Computed values

HSE06 run on chromium-doped ZrO2 in the polar Pca2_1 phase, Cr on 12.5% of cation sites with compensating V_O on 3.12% of O sites, unstressed, one Zr28Cr4O62 special quasi-random structure, single-domain, long axis labelled 1, positive 3 along the polarization relative to the fluorite parent phase (remark: not checked against measurements) finished: piezoelectric tensor component d33 = -1.5 pm/V, piezoelectric tensor component d31 = -2.2 pm/V, piezoelectric tensor component d32 = -2.3 pm/V, piezoelectric tensor component d15 = -2.2 pm/V, piezoelectric tensor component d24 = 7.9 pm/V, d33,f of a substrate-clamped film along the c axis = -2.82 pm/V